DFT results

With PBEsol+U, we obtain for a two-dimensional crystal of MnF2 (manganese difluoride) a magnetization M of 1.67 Bohr magnetons per atom.